{"formula": "Ga3AgAs2Se2", "sg": "No. 115", "case": "+2.4% biaxial strain in the (110) plane, other dimensions held", "xc": "r²SCAN", "strain energy per atom [meV atom⁻¹]": 11.59, "⟨σ∥⟩ (tension positive) [GPa]": 3.052}
{"formula": "AgRuMo", "sg": "No. 107", "xc": "HSE12s", "atomic volume [Å³/atom]": 16}
{"formula": "HgAsAlSeTe3", "sg": "No. 1", "xc": "PET-OMAD-S (machine-learned potential)", "B0 [GPa]": 23}
{"formula": "VCu3S3Se", "sg": "No. 160", "case": "+0.75% uniaxial strain along [11-20]", "xc": "PBEsol", "atomic volume [Å³/atom]": 19}
{"formula": "Ga2PBi", "sg": "I-42d", "xc": "PBEsol", "atomic volume [Å³/atom]": 25}
{"formula": "B3 MgTe", "xc": "PET-OMat-S (machine-learned potential)", "mean κ_lat (T = 300 K) [W m-1 K-1]": 13.88, "average lattice thermal conductivity of the isotopically pure crystal at 300 K [W m-1 K-1]": 14.36}
{"formula": "Al3In2CuSc3", "sg": "No. 189", "xc": "HSE06", "calculated band-gap energy [eV]": 0.0}
{"formula": "CuIrMg4", "sg": "No. 97", "case": "at 7.5 GPa", "xc": "vdW-DF-cx", "lowest zone-centre optic mode frequency (negative when imaginary) [cm-1]": 135.0}
{"formula": "Zn2Cd2S3Se", "sg": "No. 35", "case": "+1.2% uniaxial strain along [010]", "xc": "LDA", "strain energy per atom [meV atom⁻¹]": 0.633, "uniaxial tensile stress (negative in compression) [GPa]": 0.823}
{"formula": "Zn5BeSSe5", "sg": "No. 6", "xc": "r²SCAN", "electron effective mass [m_0]": 0.16}
{"formula": "SbTe5", "sg": "No. 10", "xc": "PBEsol", "DOS near EF (about ±0.4 eV) [states/eV per atom]": 0.482}
{"formula": "LaLiNBr", "sg": "No. 160", "xc": "AM05", "atomic volume [Å³/atom]": 22}
{"formula": "Pt2TiS2Se4", "sg": "No. 156", "case": "-1.5% biaxial strain in the (0001) plane", "xc": "rVV10", "remark": "without LO-TO splitting", "top zone-centre optical mode [cm-1]": 312}
{"formula": "AlW6Ge", "sg": "No. 200", "xc": "MACE-MPA-0 (machine-learned potential)", "atomic volume [Å³/atom]": 15}
{"formula": "Sc3N2S", "sg": "No. 71", "xc": "PBEsol", "Debye characteristic temperature from elastic data [K]": 722.4}
{"formula": "SiGe", "sg": "No. 164", "xc": "CHGNet 0.3.0 (machine-learned potential)", "relative energy vs. the sphalerite-type polymorph [meV atom⁻¹]": 11.52}
{"formula": "LaNaOSe", "sg": "P4/nmm", "xc": "DD-RSH-CAM", "calculated band-gap energy [eV]": 4.3}
{"formula": "InPd3", "sg": "No. 194", "xc": "r2SCAN+rVV10", "atomic volume [Å³/atom]": 16}
{"formula": "RhScSi", "sg": "No. 189", "xc": "MS1", "calculated band-gap energy [eV]": 0.0}
{"formula": "Mg4TeSe3", "sg": "No. 221", "xc": "r²SCAN", "frequency of the highest optical mode at Γ in the computed cell [cm-1]": 273.3, "formation energy referenced to the Fm-3m phases of MgSe and MgTe [meV atom⁻¹]": 47.26}
{"formula": "HfZn3Mg3O8", "sg": "No. 12", "xc": "HSE06", "formation energy [eV atom⁻¹]": -2.4}
{"formula": "rutile MgF2", "sg": "No. 136", "xc": "PBEsol", "lowest zone-centre optic mode frequency (negative when imaginary) [cm-1]": 83.36, "mean κ_lat (T = 300 K) [W m-1 K-1]": 20.19, "lattice contribution to the thermal conductivity normal to the c axis at 300 K [W m-1 K-1]": 16.77, "lattice thermal conductivity κL along c at 300 K [W m-1 K-1]": 27.03, "average lattice thermal conductivity of the isotopically pure crystal at 300 K [W m-1 K-1]": 20.47, "observed": "thermal conductivity = 0.151 W/(cm K) (293 K), thermal conductivity = 21 W/(m K) (single crystal, in the basal plane), thermal conductivity = 0.21 W/(cm K) (single crystal, along c, at 273 or 293 K)"}
{"formula": "Y6C3Se2S", "sg": "No. 12", "case": "+1% biaxial strain in the (001) plane", "xc": "PET-MAD-S 1.6 (machine-learned potential)", "lowest zone-centre optic mode frequency (negative when imaginary) [cm-1]": 119.6}
{"formula": "HgCd3Se2Te2", "sg": "No. 156", "xc": "rev-vdW-DF2", "GH [GPa]": 11.34, "aggregate Young's modulus Y (VRH) [GPa]": 31.06, "elastic constant C11 [GPa]": 55.82, "elastic constant C12 [GPa]": 34.44, "elastic constant C13 [GPa]": 27.89, "elastic constant C33 [GPa]": 66.36}